Calculated properties

1. gaseous Ru(allyl)Cl(CO)2, name: (allyl)dicarbonylchlororuthenium: ωB97X-D3(BJ) zero-point energy 2.479 eV